DFT results

Calculations on an isolated sheet of WS<sub>2</sub> (tungsten disulfide) (+2% biaxial strain in its plane) with WC yield a CBM depth below vacuum of 4.17 eV. Calculations on a sheet of PtZrSSe3 (-0.75% biaxial strain in its plane) with DFT-PBEsol (remark: doubtful) yield a CBM depth below vacuum of 4.78 eV. With rVV10+U, we obtain for LaBiFe<sub>2</sub>O<sub>6</sub> [R3] (spins alternating (0001) planes) (remark: doubtful: it includes the strain energy of another functional's geometry) an energy relative to the ferromagnetically initialized state of -235.9 meV per Fe atom. Calculations on Ti<sub>5</sub>C<sub>2</sub>N<sub>3</sub> [R-3m] (on the lattice of Hf5C2N3) with DFT-PBE yield a density of electronic states g(E) within roughly 0.2 eV on either side of the Fermi level of 0.447 states/eV per atom. Experimentally, WC (P-6m2) has a formation enthalpy of -40.2 kJ/mol (298 K). Calculations on WC (tungsten carbide) [R3m] with DFT (LDA) (remark: doubtful: it includes the strain energy of another functional's geometry) yield a heat of formation of -0.02 eV/atom. Measurements on In2S3 (β, I41/amd) find a smallest direct gap of 2.03 eV (300 K, optical). With PBE0, we obtain for gamma-In2S3 [P-3m1] a computed E<sub>g</sub> (direct) of 2.621 eV. Calculations on Ga<sub>5</sub>Al<sub>2</sub>PAs<sub>6</sub> [R3m] with SCAN yield a hole conductivity effective mass (directional harmonic mean) of 0.150 mₑ. With GW (G0W0@PBE), we obtain for GeSiO4 [Cmmm] (at 2 GPa) a computed E<sub>g</sub> (direct) of 5.187 eV.